Computed values

At the r2SCAN+rVV10 level, the band of the Si-O stretch of OH bonded to Si (mixed with the bend of OH bonded to Si; motion of the slab's own bonds; the lower in wavenumber of 2 such; 2 modes per cell) at the reacting site before the step O-MoOCl3* + NH3 → O-MoOCl2(NH2)* + HCl (earlier: MoOCl4 binds at O-H and loses Cl as HCl) on (101)-oriented alpha-cristobalite SiO₂ with 4.9 Q3 Si-OH surface sites per nm² (1.6 nm² cell) (remark: less sure, as it couples to atoms that were held) shows a share of the assigned vibration in the band of 47 %.